We ran r²SCAN on Mn2Ni2SbSi (I-42d) and found that its ρ_calc is 6.82 g/cc, its cohesive energy Ec is 4.15 eV atom⁻¹ and its density of states at the Fermi level is 0.382 per eV per atom. We ran r²SCAN on Cl4Cu2FK (P-1) and found that its ρ_calc is 3.02 g/cc, its ΔE vs. competing phases is 25 meV atom⁻¹, its cohesive energy Ec is 3.16 eV atom⁻¹ and its density of states at the Fermi level is 0.21 per eV per atom. We ran r²SCAN on Nb2O3 (R-3c) and found that its ρ_calc is 6.68 g/cc. We ran r²SCAN on GeMgSr (Pnma) and found that its ρ_calc is 3.96 g/cc and its cohesive energy Ec is 3.09 eV atom⁻¹.